DFT results

| Crystal | System | Functional | Remark | Distance from the attacked Zr to the leaving O [Å] | Distance from the attacked Zr to the molecule's Br [Å] | Distance from the molecule's Br to the transferred H [Å] | Distance from the leaving O to the transferred H [Å] |
|---|---|---|---|---|---|---|---|
| ZrO2 with an amorphous structure | reaction Zr-O + HBr → Zr-Br + H-O of one molecule with one Zr-O bond, at one 1.96 Å bond picked for a low transition state, with the attacked Zr bonded to 6 O, and the leaving O to 2 Zr at an angle of 146° to the bond, with the molecule beside it, before it reacts | r2SCAN+rVV10 | a learned potential made the glass; other bonds change too | 2.08 | 2.99 | 1.44 | 2.10 |